PbCl2-type CaF2, -2% uniaxial strain along [010] by r2SCAN meta-GGA -> longest center-to-vertex distance in the Ca coordination polyhedron 2.425 angstrom, average transverse strain 0.515 %
Ca2SnSb (calcium tin antimonide) [Amm2], +2.4% biaxial strain in the (010) plane by DFT (PBEsol) -> longest center-to-vertex distance in the Ca coordination polyhedron 3.291 angstrom, perpendicular strain ε_⊥ along the (010) normal -1.507 %